First-principles data

compound, symmetry, theory, calculated VBM–CBM gap [eV]
GeSi2, P-3m1, ωB97X, 5.29
NbNiSi, P4/nmm, rMS-RPBEl, 0.00
HfTiGeSi₃, #5, PBEsol+DMFT, 0.00
Au₂In₂B, #71, DFT (PBEsol), 0.00
ordered HgBr₁.₅I₀.₅, #8, HSE06+D3, 3.09
CaCu2In, Fm-3m, HSE06 hybrid DFT, 0.00
TiIrRhIn, #119, HSE12s, 0.00
In2GaAl2Sb5, Imm2, SCAN+rVV10, 0.49